DFT results

Compound; Theory; Remark; Result
Ir(CO)₂(a) → Ir(CO)(a) + CO(a) on the iridium (211) surface; harmonic transition-state theory on r²SCAN+rVV10//rev-vdW-DF2; the same calculation in rev-vdW-DF2 missed its lab check on barriers; "log10 k_fwd (s⁻¹) at 200 °C 12.3; log10 k_fwd (s⁻¹) at 300 °C 12.4; log10 k_fwd (s⁻¹) at 400 °C 12.5; log10 of the reverse reaction rate per site in s⁻¹ at unit coverages and 300 °C 8.5"
the reaction cyclo[C(CH2CH3)CH2CH2CH2CH]* → cyclo[C(CH2CH3)CH2CH2CHCH]* + H* on Ru(10-11); harmonic transition-state theory on optB88-vdW//rev-vdW-DF2; the same calculation in rev-vdW-DF2 missed its lab check on barriers; "log10 k_fwd (s⁻¹) at 200 °C 10.3; log10 k_fwd (s⁻¹) at 300 °C 10.8; log10 k_fwd (s⁻¹) at 400 °C 11.1; log10 of the reverse reaction rate per site in s⁻¹ at unit coverages and 300 °C 5.6; log10 of the reaction probability per gas-surface collision at 300 °C 0.0"
reaction MoH(Cp)* → MoH* + (Cp)* on Mo(110); harmonic transition-state theory on r²SCAN+rVV10//rev-vdW-DF2; the same calculation in rev-vdW-DF2 missed its lab check on barriers; "log10 k_fwd (s⁻¹) at 200 °C 7.9; log10 k_fwd (s⁻¹) at 300 °C 8.8; log10 k_fwd (s⁻¹) at 400 °C 9.4; log10 of the reverse reaction rate per site in s⁻¹ at unit coverages and 300 °C 10.3"